First-principles data

r2SCAN predicts that monoclinic NbVMoO₈ (space group Cm) (remark: doubtful: two programs disagree under PBEsol) has a lattice parameter c of 3.962 angstrom.
MACE-MPA-0 (machine-learned potential) gives tetragonal CoCu (space group P4/mmm) (remark: doubtful: the cell and its end members may not have kept one structure) a mixing energy relative to Cu and Co in the Fm3̄m structure of 176.0 meV per atom.